crystal  symmetry  system  theory  remark  result
Rb2In2PbSn  P4mm  -  r2SCAN+D3(BJ)  doubtful  mean density of states in a window of roughly ±0.2 eV centred on EF 0.184 states/eV per atom
Ni2AgIn4  R-3m  -  SevenNet-0 (machine-learned potential)  -  formation energy -0.1 eV/atom
Zn3Bi2  P-3m1  -  MACE-MPA-0 (machine-learned potential)  -  K0 43 GPa
ordered Hg0.75Zn0.25Te  Amm2  -  mBJ  -  computed energy band gap 0.4 eV
TiNi6Pb  P4/mmm  -  PBEsol  -  lowest zone-centre optic mode frequency (negative when imaginary) 97.66 1/cm
Sr3Cu2Fe2O5S2  I4/mmm  -  OFR2  -  net magnetic moment μ 0.6 μB/atom
KFeO6Cl  P312  at 5 GPa  B1WC  -  largest local spin magnetic moment μ_spin 1.757 μB
PbGe3O8  C2/m  -  PBEsol  -  electron band mass 0.16 m_0